Ta₅VMo₄ [P4/mmm, No. 123] by r2SCAN meta-GGA -> shear modulus 71.0 GPa, Young's modulus 191 GPa, Poisson ratio 0.35, density 13.4 g/cm³, hydrostatic bulk modulus 210 GPa, universal anisotropy index 0.43
Sm₂PdGa₁₂ [P4/nbm, No. 125] by r2SCAN meta-GGA -> shear modulus 45.1 GPa, Young's modulus 114 GPa, Poisson ratio 0.27, density 7.34 g/cm³, hydrostatic bulk modulus 80.3 GPa, universal anisotropy index 0.20